{"formula": "hydroxylated α-cristobalite SiO₂(101) (single silanols, 4.9 OH/nm²)", "case": "reaction O-InMe2* + O → O-InMe(CH2)* + OH (hydrogen abstraction by a radical; following O-H* + InMe3 → O-InMe2* + CH4; the grafted In is bonded to one O and one OH of the surface), A_cell = 1.63 nm²", "xc": "r2SCAN+rVV10", "remark": "not checked against measurements", "reaction energy with reactants and products at infinite separation [eV]": -0.17, "energy of the adsorbed products relative to the separated reactants, prior to desorption [eV]": -0.51, "E_des of the gas-phase product [eV]": 0.33}
{"formula": "the reaction RhCl3* + BH2* → RhCl2* + BH2Cl* on Rh(111)", "xc": "r2SCAN+rVV10//rev-vdW-DF2", "remark": "this method puts whole depositions too far uphill; the slab's lower magnetic state isn't used", "reaction energy with each species adsorbed separately [eV]": 0.02}
{"formula": "the reaction cyclo[C(CH2CH3)(SiI2)CHCHCHCH]* → cyclo[C(CH2CH3)(SiI)CHCHCHCH]* + I* on Si-terminated NiSi2(111)", "xc": "rev-vdW-DF2", "remark": "not checked against measurements", "reaction energy with each species adsorbed separately [eV]": -0.57}
{"formula": "Si(100)-(2×1) slab fully I-capped at the dimers, one I per dimer atom", "case": "etch step (*Si)2(*SiI)SiI + I2(g) → (*Si)2SiI2 + *SiI2 (I2 breaking the Si-Si dimer bond), 1.18 nm² slab cell", "xc": "rev-vdW-DF2//r2SCAN+rVV10", "remark": "not checked against measurements; a ligand bridges two atoms, which the equation doesn't show; includes the strain of a crowded layer; other bonds change too", "energy of the product relative to the separated reactants [eV]": 1.86}
{"formula": "dissociation of adsorbed SiHBr into adsorbed SiBr and H on Mo(321)", "xc": "optB88-vdW//rev-vdW-DF2", "remark": "not checked against measurements", "reaction energy with each species adsorbed separately [eV]": 0.21}
{"formula": "amorphous WO₃ surface bearing 4.1 OH groups per square nanometer, a model of the native oxide on W metal", "case": "reaction O-H* + MoCp2H2 → O-MoH2(C5H5)* + CpH (MoCp2H2 = bis(cyclopentadienyl)dihydridomolybdenum), in-plane cell area 1.46 nm²", "xc": "HSE06-D3(BJ)//r2SCAN+rVV10", "remark": "not checked against measurements; one patch of a glass that a learned potential made", "energy change of reaction from isolated reactants to adsorbed products [eV]": -0.78, "reaction energy between isolated reactants and isolated products [eV]": 0.61, "E_des of the gaseous product [eV]": 1.39}
{"formula": "the reaction Ir(cod)(Cp)* → Ir(Cp)* + cod* on Ir(211)", "case": "cod: 1,5-cyclooctadiene", "xc": "optB88-vdW//rev-vdW-DF2", "remark": "this method puts whole depositions too far uphill", "reaction energy with each species adsorbed separately [eV]": -3.35}
{"formula": "the reaction SiHCH3* → SiCH3* + H* on Ru(0001)", "xc": "rev-vdW-DF2", "remark": "not checked against measurements; a bond is so stretched that an adsorbate may be little more than its pieces", "reaction energy with each species adsorbed separately [eV]": -0.14}
{"formula": "loss of one N atom from adsorbed CH₂N to the Al/Ni-terminated NiAl(110) surface, leaving CH₂* and N*", "xc": "rev-vdW-DF2", "remark": "not checked against measurements", "reaction energy with each species adsorbed separately [eV]": 0.69}
{"formula": "clean copper (111) surface", "case": "reaction HfCp(NMe2)3 → Hf(C5H5)(NMe2)2* + NMe2* (HfCp(NMe2)3 = (cyclopentadienyl)tris(dimethylamido)hafnium) at a full inhibitor layer of CF3COOH (bound by CF3COOH → C2O2F3* + ½ H2; 6.1 per nm²), less one molecule per cell,, in-plane cell area 1.48 nm²", "xc": "optB88-vdW//r2SCAN+rVV10", "remark": "not checked against measurements; a surface atom is drawn up, over an unknown barrier; the inhibitors move aside, over an unknown barrier", "energy change of reaction from isolated reactants to adsorbed products [eV]": -0.69}
{"formula": "the reaction cyclo[CH2CH2CH2CHCH]* → cyclo[CH2CH2CHCHCH]* + H* on Si-terminated C49-TiSi2(021) (axes a < c < b)", "xc": "RPBE//rev-vdW-DF2", "remark": "not checked against measurements", "reaction energy with each species adsorbed separately [eV]": 0.54}
{"formula": "the reaction CH3CH2CHC* → CH3CHCHC* + H* on Al/Rh-terminated RhAl(110)", "xc": "optB88-vdW//rev-vdW-DF2", "remark": "not checked against measurements", "reaction energy with each species adsorbed separately [eV]": 0.22}
{"formula": "iodine loss from adsorbed MoI₃ (MoI₃* → MoI₂* + I*) on the Mo/Si-terminated (110) slab of tetragonal MoSi₂", "xc": "rev-vdW-DF2", "remark": "this method puts whole depositions too far uphill", "reaction energy with each species adsorbed separately [eV]": 0.29}
{"formula": "HfO₂ (amorphous, bare surface)", "case": "reaction [C2H6N]* + MoO2Cl2 → Cl* + [C2H6N]MoO2Cl at a full inhibitor layer of (dimethylamino)trimethylsilane (bound by SiMe3(NMe2) → SiC3H9* + C2H6N*; 0.8 per nm²), in-plane cell area 1.19 nm²", "xc": "HSE06-D3(BJ)//r2SCAN+rVV10", "remark": "not checked against measurements; in the adsorbed product the ligand only bridges to the surface; one patch of a glass that a learned potential made", "energy change of reaction from isolated reactants to adsorbed products [eV]": -0.76}
{"formula": "clean tungsten (110) surface", "case": "reaction [C4H10O3P]H* + MoCl5 → [C4H10O3P]MoCl4* + HCl at a full inhibitor layer of butylphosphonic acid (bound by BuPO3H2 → PC4H10O3* + ½ H2; 5.4 per nm²), in-plane cell area 1.48 nm²", "xc": "r2SCAN+rVV10", "remark": "not checked against measurements", "reaction energy between isolated reactants and isolated products [eV]": 0.12}
{"formula": "OSG (SiCOH) with two methyl groups per three Si atoms (modeled as Si₂₇C₁₈O₄₅H₅₄)", "case": "reaction Si-O + H2 → Si-H + H-O of one molecule with one Si-O bond, for a single site chosen for its low-energy product, bond length 1.63 Å, the Si under attack bound to 3 O and 1 C and the departing O to 2 Si at 140° to that bond", "xc": "rev-vdW-DF2 on r2SCAN+rVV10 geometries", "remark": "the same calculation in r2SCAN+rVV10 missed its lab check on reaction energies; the glass is a bond-switching model", "reaction energy ΔE referenced to the isolated molecule and the bare glass, negative if favorable [eV]": 0.80}
{"formula": "dissociation of adsorbed CCCC into 2 adsorbed C2 on the Al/Co-terminated CoAl(110) surface", "xc": "rev-vdW-DF2", "remark": "not checked against measurements; the program warned about an electronic state", "reaction energy with each species adsorbed separately [eV]": 0.41}
{"formula": "dissociation of SiOC(CH₃)(CHC(CH₃)(O))* into acac* and Si* on Ni(111)", "case": "acac: acetylacetonate", "xc": "optB88-vdW//rev-vdW-DF2", "remark": "not checked against measurements", "reaction energy with each species adsorbed separately [eV]": 0.34}
{"formula": "*AlH₃I → *AlH₂I + *H on Al₃Ta(110) (Al-terminated)", "xc": "r2SCAN+rVV10//rev-vdW-DF2", "remark": "this method puts whole depositions too far uphill", "reaction energy with each species adsorbed separately [eV]": 0.15}
{"formula": "*AlF₃ → *AlF₂ + *F on Al₃Ti(110) (Al-terminated)", "xc": "rev-vdW-DF2", "remark": "this method puts whole depositions too far uphill", "reaction energy with each species adsorbed separately [eV]": 0.53}
{"formula": "a-Si₃N₄ with an areal density of 4.3 per nm² for NH₂ and 4.3 per nm² for NH", "case": "reaction N-H* + MoO2Cl2 → N-MoO2Cl* + HCl at a full inhibitor layer of trichloro(propyl)silane (bound by Si(nPr)Cl3 + H* → SiC3H7Cl2* + HCl; 2.6 per nm²), less one molecule per cell,, in-plane cell area 1.16 nm²", "xc": "HSE06-D3(BJ)//r2SCAN+rVV10", "remark": "not checked against measurements; its edge-sharing tetrahedra may be unusually reactive; one patch of a glass that a learned potential made; the slab has a lower form", "reaction energy between isolated reactants and isolated products [eV]": -0.06}
{"formula": "reaction CH2C* → CH2* + C* on Sc/Si-terminated ScSi(010) (axes c < a < b)", "xc": "rev-vdW-DF2", "remark": "not checked against measurements; the program warned about an electronic state", "reaction energy with each species adsorbed separately [eV]": 0.93}
{"formula": "the reaction CH3N(CH)CH3* → CH3N(C)CH3* + H* on Co(0001)", "xc": "optB88-vdW//rev-vdW-DF2", "remark": "not checked against measurements", "reaction energy with each species adsorbed separately [eV]": -0.72}
{"formula": "decomposition of adsorbed Al(CH₂CHCH₂)(CH₃)₂ to adsorbed Al(CH₂CHCH₂)(CH₃) and adsorbed CH₃ on Al/Ir-terminated IrAl(110)", "xc": "r2SCAN+rVV10//rev-vdW-DF2", "remark": "this method puts whole depositions too far uphill", "reaction energy with each species adsorbed separately [eV]": -0.16}